First-principles data

When Cs2ReBr2Cl4 (space group I4/mmm, #139) is calculated with r2SCAN+rVV10, the net spin moment is 0.00 μB/atom.